Q: What does PBEsol give for Zr2TiSnO8 in Pmma (remark: doubtful: the cell and its end members may not have kept one structure)?
A: The mixing energy relative to ZrTiO$_{4}$ and ZrSnO$_{4}$ in the Pmma structure is -1.865 meV per atom.

Q: What does r2SCAN give for Zr4Ti3SnO16 in Pmm2 (remark: doubtful: the cell and its end members may not have kept one structure)?
A: The mixing energy relative to ZrTiO$_{4}$ and ZrSnO$_{4}$ in the Pmma structure is 2.856 meV per atom.

Q: What does r2SCAN give for O16 Sn3 Ti1 Zr4 in Pmm2 (remark: doubtful: the cell and its end members may not have kept one structure)?
A: The mixing energy relative to ZrTiO$_{4}$ and ZrSnO$_{4}$ in the Pmma structure is 1.772 meV per atom.